r2SCAN gives Y₄Sb₂Te₃ (space group P4̄3m, #215) (external pressure of 4 GPa) (remark: doubtful) a shortest center-to-vertex distance in the Sb coordination polyhedron of 2.972 Å.